Fm-3m Ar(100) on P4/mbm KAlF4(001) / r2SCAN+rVV10 with HSE06 band edges / VBO (Ar − KAlF4) -2.97 eV / CBO (Ar − KAlF4) -2.26 eV
TaN (10-10) [P-6m2] contact to monoclinic ZrO2 (110) / r2SCAN+rVV10 with HSE06 band edges (remark: this method failed a lab check: a barrier's change between two metals on one substrate) / electron injection barrier 1.56 eV / hole injection barrier 3.64 eV
Fm-3m NaI(110) on Cmce P(010), fit 2 / r2SCAN+rVV10 with HSE06 band edges / VBO (NaI − P) -1.23 eV / CBO (NaI − P) 2.85 eV
hexagonal ZnO (11-20)/M'-GdTaO4 (001) stack / r2SCAN+rVV10 / work of separation (WoS) 2.02 J m⁻² / minimum distance across the interface d_min 1.93 Å / dipole potential step across the interface -0.891 eV
orthorhombic Ir2Si (100)/cubic BaO (100) stack / r2SCAN+rVV10 / minimum distance across the interface d_min 2.18 Å / dipole potential step across the interface 2.72 eV
orthorhombic TlF (100)/cubic LaAlO3 (110) stack / r2SCAN+rVV10 / work of separation (WoS) 0.390 J m⁻² / minimum distance across the interface d_min 2.85 Å / dipole potential step across the interface 0.0122 eV
film of Ir (001) on ThO2 (110) (fluorite type) / r2SCAN+rVV10 (remark: this method failed a lab check: a work of adhesion's change between two substrates) / interfacial cleavage energy 1.66 J m⁻² / W_adh (upper limit 2 × metal surface energy) 1.66 J m⁻² / θc 122 degrees
BeGa2SnP4 [I-42m] / G0W0@r2SCAN (with r2SCAN's spin-orbit coupling added) / minimum vertical band gap from one-shot GW with spin-orbit coupling 2.13 eV / calculated offset of the smallest direct gap above the band gap in G0W0 with SOC 0.09 eV
cubic Ar (110)/tetragonal MgF2 (110) stack / r2SCAN+rVV10 / work of separation (WoS) 0.0809 J m⁻² / minimum distance across the interface d_min 3.22 Å / dipole potential step across the interface -0.0863 eV
P-6m2 WN(10-10) on P21/c ZrO2(110) / r2SCAN+rVV10 / minimum distance across the interface d_min 1.89 Å / dipole potential step across the interface 1.85 eV
cubic NaBr (100) deposited on tetragonal Pb2ZrTiO6 (110) [perovskite (100)] / r2SCAN+rVV10 with HSE06 band edges / VBO (NaBr − Pb2ZrTiO6) 0.0674 eV
bcc Na (100)/cubic KZnF3 (100) stack / r2SCAN+rVV10 (remark: this method failed a lab check: work of separation) / work of separation (WoS) 1.08 J m⁻²
AlScYLaO6 [P-1] / DFT-r2SCAN / average volume per atom 11.7 Å³/atom
fcc Ag (111) contact to fluorite CaF2 (111) / r2SCAN+rVV10 with HSE06 band edges (remark: this method failed a lab check: a barrier's change between two metals on one substrate) / electron injection barrier 3.64 eV / hole injection barrier 5.85 eV
InAs/In0.625Ga0.375As0.875Sb0.125, pseudomorphic on In0.75Al0.25As(001) / HSE06 + SOC / CBO (In0.625Ga0.375As0.875Sb0.125 − InAs) 0.0791 eV / VBO (InAs − In0.625Ga0.375As0.875Sb0.125) -0.0737 eV / calculated band gap of InAs 0.316 eV / calculated band gap of In0.625Ga0.375As0.875Sb0.125 0.321 eV
Fm-3m TiN(100) on Im-3m Fe(110), fit 2 / r2SCAN+rVV10 / work of separation (WoS) 2.28 J m⁻² / minimum distance across the interface d_min 2.31 Å / contact potential difference V_CPD -2.26 eV